| Crystal | Symmetry | Functional | Magnetic moment per atom [μB per atom] |
|---|---|---|---|
| Cd1 Cs1 La1 Te3 | Cmcm | HSE06+D3 | 0.00 |